Computed values

- Q³ α-cristobalite SiO$_2$(101) surface (4.9 SiOH nm⁻²), band of the O-H stretch of OH bonded to Zn (one mode per cell) at the reacting site before the step Zn-O-H* + Hf(NMe2)4 → Zn-O-Hf(NMe2)3* + HNMe2 (earlier: ZnMe2 binds at O-H and loses Me as CH4, then H2O replaces the grafted group's Me with OH, releasing CH4), supercell cross-section 1.6 nm²: GGA-PBEsol mean internuclear distance r of the bonds taking part in the stretch 0.971 Å